r2SCAN run on am-Ga₂O₃, O atom (bonded to 4 Ga; 2.87 Å from the defect) at an O vacancy holding one H (charge +1; as H on metal; the missing O was bonded to 3 Ga; nearest metals Ga at 1.7 Å, Ga at 1.9 Å, Ga at 2.5 Å, Ga at 3.1 Å and Ga at 3.5 Å) (remark: not checked against measurements; a learned potential made the glass; without the cell's charged background, about 0.2 eV higher per unit of positive charge; with the core hole its sign may differ) finished: O 1s BE shift (initial state only) vs. mean O BE of the defect-free film = 0.94 eV, initial-state O 1s core-level binding energy shift relative to the same atom in the defect-free structure = 0.14 eV